Simulation summary

At the DFT-PBEsol level, a neutral I vacancy (site 2 of 2) in CuFeI4 (C2) (36-atom cell, from the pure elements) shows a formation energy of 1.6 eV.

At the LAK level, a neutral magnesium vacancy (13-fold site) in Mg₅Rh₂Pt (Pbam, #55) (32-atom supercell, elemental reference states) (remark: doubtful: it includes the strain energy of another functional's geometry) shows a formation energy of 2.1 eV.

At the DFT-PBEsol level, a neutral manganese vacancy (next to 6 Mn) in Ta₂CrMn₈Al (P3m1, #156) (36-atom supercell, elemental reference states) shows a formation energy of 2.5 eV.

According to DFT-PBEsol, a neutral Hf vacancy (site 3 of 3) in Hf3Zr2CN4 (R3m) (30-atom cell, from the pure elements) has a formation energy of 3.3 eV.